Computed values

| Compound | Space group | Functional | Result |
|---|---|---|---|
| LaMg2Ni2 | I4/mmm | r2SCAN | occupation n_5d per La atom 2.5; DOS-weighted average of E − EF over occupied La 5d states -2.22 eV; occupation n_4f per La atom 0.2; DOS-weighted average of E − EF over occupied La 4f states -1.54 eV; occupation n_3d per Ni atom 9.0; DOS-weighted average of E − EF over occupied Ni 3d states -1.69 eV |
| Pa₂BaNa₂O₇ | #139 | r2SCAN shifted to the HSE06 gap with spin–orbit coupling | n⊥c (λ = 589 nm) 1.89; refractive index n in the crystallographic c direction at λ = 589 nm 1.93 |
| C₄H₁₀Cl₂CuN₂O₄ | #15 | r2SCAN+rVV10 | average Bader volume of N 12.8 Å3; average Bader volume of H 3.3 Å3; average Bader volume of Cu 11.2 Å3; average Bader volume of C 6.4 Å3; average Bader volume of O 16.8 Å3; average Bader volume of Cl 30.1 Å3 |
| Ru₄VNb₅ | #123 | r2SCAN | resistivity–mean free path product along the worst axis 31.9 ×10⁻¹⁶ Ω m² |